DFT results

| Formula | Space group | System | Functional | Remark | Result | experiment |
|---|---|---|---|---|---|---|
| YAlN2 | No. 166 | - | LDA | - | Debye temperature Θ_D from the average sound velocity 652.1 K | - |
| Fe3Co2Pt | P-3m1 | - | EAM (force field) | - | Voigt–Reuss–Hill shear modulus 80.38 GPa; VRH-averaged elastic modulus E 215.9 GPa; elastic modulus C11 377.2 GPa; elastic modulus C12 170.7 GPa; elastic modulus C13 139.5 GPa; elastic modulus C33 404.8 GPa | - |
| α-Ti | No. 194 | - | PBEsol | - | Debye temperature Θ_D from the average sound velocity 401.8 K | Debye temperature 420 K (low-temperature value) |
| PbV2O6 | No. 62 | - | PBEsol | - | cell volume per atom 12.5 Å3/atom | - |
| AlB2N2P | No. 8 | in the unit cell of GaB2N2P | PBEsol | - | calculated bandgap energy 1.01 eV | - |
| Ti2CN | P4/mmm | +2% uniaxial strain along [100] | r²SCAN | - | density of states at the Fermi energy 0.308 states/eV per atom; average Fermi velocity 6.191 10⁵ m/s; E_strained − E_unstrained 5.979 meV/atom; uniaxial stress (tension positive) 9.603 GPa | - |
| NbPtS2Se2 | No. 10 | - | PET-MAD-S 1.6 (machine-learned potential) | doubtful: it includes the strain energy of another functional's geometry | E_f -0.66 eV/atom | - |
| Fe2CoCu | No. 123 | - | EAM (force field) | - | cell volume per atom 11.7 Å3/atom | - |